Computed values

With GGA-PBEsol, we obtain for Cs$_{2}$ScCoBr$_{6}$ (space group P$\bar{3}$m1) a C$_{44}$ of 7.01 GPa, a maximum site-projected spin moment of 1.845 μB, a VRH Poisson's ratio of 0.277, a longitudinal wave speed c$_{L}$ in a polycrystal of 2.491 km/s, a transverse acoustic velocity v$_{T}$ in polycrystalline form of 1.384 km/s and a Debye characteristic temperature from elastic data of 147.4 K.

Calculations on Ca2Mg3Y (space group P4/mmm) with PET-OMat-S (machine-learned potential) yield a C$_{44}$ of 26.27 GPa, a VRH Poisson's ratio of 0.275, a longitudinal wave speed c$_{L}$ in a polycrystal of 4.610 km/s, a transverse acoustic velocity v$_{T}$ in polycrystalline form of 2.567 km/s and a Debye characteristic temperature from elastic data of 274.5 K.

With SevenNet-l3i5 (machine-learned potential), we obtain for LuPdPb (space group P$\bar{6}$2m) a C$_{44}$ of 25.91 GPa, a largest normal-mode wavenumber at the simulation cell's Brillouin-zone center of 136.7 cm-1, a VRH Poisson's ratio of 0.391, a longitudinal wave speed c$_{L}$ in a polycrystal of 3.042 km/s, a transverse acoustic velocity v$_{T}$ in polycrystalline form of 1.289 km/s and a Debye characteristic temperature from elastic data of 154.1 K.

Calculations on Zr$_{2}$BTe (space group P6$_{3}$/mmc) with PET-MAD-S 1.6 (machine-learned potential) yield a C$_{44}$ of 101.3 GPa, a VRH Poisson's ratio of 0.202, a longitudinal wave speed c$_{L}$ in a polycrystal of 5.733 km/s, a transverse acoustic velocity v$_{T}$ in polycrystalline form of 3.504 km/s and a Debye characteristic temperature from elastic data of 429.5 K.

Calculations on Hf$_{4}$ON$_{4}$ (space group I4/m) with MACE-MPA-0 (machine-learned potential) yield a C$_{44}$ of 117.4 GPa, a largest normal-mode wavenumber at the simulation cell's Brillouin-zone center of 480.1 cm-1, a mixing energy relative to Hf$_{4}$O$_{5}$ and Hf$_{4}$N$_{5}$ in the I4/m structure of -81.20 meV/atom, a VRH Poisson's ratio of 0.269, a longitudinal wave speed c$_{L}$ in a polycrystal of 5.468 km/s and a transverse acoustic velocity v$_{T}$ in polycrystalline form of 3.073 km/s.

Calculations on Co$_{4}$NiPd$_{3}$ (space group P$\bar{6}$m2) with PET-OMat-S (machine-learned potential) yield a C$_{44}$ of 62.81 GPa, a largest normal-mode wavenumber at the simulation cell's Brillouin-zone center of 282.1 cm-1, a mixing energy relative to CoNi and CoPd in the P$\bar{6}$m2 structure of 11.70 meV/atom, a VRH Poisson's ratio of 0.320, a longitudinal wave speed c$_{L}$ in a polycrystal of 5.189 km/s and a transverse acoustic velocity v$_{T}$ in polycrystalline form of 2.668 km/s.

Calculations on MgScHfFe (space group P4mm) with PET-OMat-S (machine-learned potential) yield a C$_{44}$ of 42.47 GPa, a VRH Poisson's ratio of 0.321, a longitudinal wave speed c$_{L}$ in a polycrystal of 3.811 km/s, a transverse acoustic velocity v$_{T}$ in polycrystalline form of 1.959 km/s and a Debye characteristic temperature from elastic data of 243.2 K.

With MACE-MPA-0 (machine-learned potential), we obtain for HfMn$_{4}$As$_{2}$ (space group P4$_{2}$/mnm) a C$_{44}$ of 85.01 GPa, a VRH Poisson's ratio of 0.293, a longitudinal wave speed c$_{L}$ in a polycrystal of 4.690 km/s, a transverse acoustic velocity v$_{T}$ in polycrystalline form of 2.539 km/s and a Debye characteristic temperature from elastic data of 353.8 K.